Computed values

wurtzite aluminum nitride [P63mc], pair made of the H interstitial and Al-site Zn (H_i–Zn_Al), charge -1, spin 1/2, about Cs symmetry, nucleus: Al with 4 N at 1.88 to 1.91 Å and 1 H at 1.96 Å, 1.96 Å from the atom with the most spin, mean of 2 alike / PBEsol on HSE06 geometries (remark: this charge is never the stable one; the isotropic part lacks core polarization) / a_iso(²⁷Al): -3.75 MHz / ²⁷Al anisotropic hyperfine constant b (A∥ = a + 2b): 1.75 MHz
alpha-Al2O3 [R-3c], interstitial Rh, charge +1, spin 1, about S6 symmetry, nucleus: Al with 6 O at 1.83 to 1.98 Å, 3.7 Å from the atom with the most spin, mean of 6 alike / r²SCAN on HSE06 geometries (remark: the isotropic part lacks core polarization) / a_iso(²⁷Al): 3.42 MHz / ²⁷Al anisotropic hyperfine constant b (A∥ = a + 2b): 0.56 MHz